Y3Rh9Ga3Si2 (space group P-62m) by r2SCAN meta-GGA → unscreened Drude ħω_p 2.42 eV, lowest principal unscreened plasma frequency 2.06 eV, lowest-energy plasmon 13.35 eV, solar energy absorption of an opaque layer 44 %, T_lum (film thickness 10 nm) 24 %, energy width ΔE of the hyperbolic window 0.00 eV
LaAg2Zn4 (space group I4/mmm) by r2SCAN meta-GGA → unscreened Drude ħω_p 4.81 eV, lowest principal unscreened plasma frequency 4.44 eV, lowest-energy plasmon 11.38 eV, Q_LSP (−ε′/ε″) at 633 nm 0.19, solar energy absorption of an opaque layer 35 %, T_lum (film thickness 10 nm) 16 %
Pt2Au7 (space group P-62m) by r2SCAN meta-GGA → unscreened Drude ħω_p 6.43 eV, lowest principal unscreened plasma frequency 6.05 eV, Q_LSP (−ε′/ε″) at 633 nm 0.48, solar energy absorption of an opaque layer 32 %, T_lum (film thickness 10 nm) 29 %, energy width ΔE of the hyperbolic window 0.00 eV
Ta3Ir4Ga (space group Pmmm) by r2SCAN meta-GGA → unscreened Drude ħω_p 5.99 eV, lowest principal unscreened plasma frequency 3.01 eV, lowest-energy plasmon 15.39 eV, solar energy absorption of an opaque layer 40 %, T_lum (film thickness 10 nm) 19 %, energy width ΔE of the hyperbolic window 0.00 eV
PdCuZn6 (space group R-3m) by r2SCAN meta-GGA → unscreened Drude ħω_p 8.87 eV, lowest principal unscreened plasma frequency 8.59 eV, lowest-energy plasmon 12.78 eV, Q_LSP (−ε′/ε″) at 633 nm 0.23, solar energy absorption of an opaque layer 25 %, T_lum (film thickness 10 nm) 23 %
ScAlB4 (space group Cmmm) by r2SCAN meta-GGA → unscreened Drude ħω_p 4.31 eV, lowest principal unscreened plasma frequency 3.33 eV, lowest-energy plasmon 20.36 eV, solar energy absorption of an opaque layer 47 %, T_lum (film thickness 10 nm) 36 %, energy width ΔE of the hyperbolic window 0.00 eV
Pd6Cu5Te (space group Immm) by r2SCAN meta-GGA → unscreened Drude ħω_p 4.16 eV, lowest principal unscreened plasma frequency 3.50 eV, Q_LSP (−ε′/ε″) at 633 nm 0.42, solar energy absorption of an opaque layer 36 %, T_lum (film thickness 10 nm) 27 %, energy width ΔE of the hyperbolic window 0.00 eV
Sc5CuAu4 (space group P4/mmm) by r2SCAN meta-GGA → unscreened Drude ħω_p 5.21 eV, lowest principal unscreened plasma frequency 4.33 eV, lowest-energy plasmon 12.12 eV, Q_LSP (−ε′/ε″) at 633 nm 0.54, solar energy absorption of an opaque layer 41 %, T_lum (film thickness 10 nm) 60 %